{"compound": "interstitial oxygen impurity at the Σ17 asymmetric grain boundary (1 -5 5)/(-7 -1 1) in body-centred cubic molybdenum, misorientation angle 61.9°", "system": "MLIP stability rank 3/60 (rank 1 most stable), solute coverage 0.71 atoms/nm²", "method": "PBEsol + Landauer transport", "remark": "the same calculation in r2SCAN missed its lab check on pure metals' clean boundaries; the solute changed the boundary's structure", "additional specific resistance due to the solute [fΩ m²]": 0.039, "RA product [fΩ m²]": 0.938, "mean probability of electron backscattering into the (1 -5 5) grain for incidence from that grain [%]": 52.7, "mean probability of electron backscattering into the (-7 -1 1) grain for incidence from that grain [%]": 55.0, "ballistic Landauer conductance per unit area [×10¹⁵ S/m²]": 0.5739}